DFT results

Sn2ClF3 [P213, #198] was studied in r2SCAN+rVV10, where its magnetization M equals 0.00 Bohr magnetons per atom.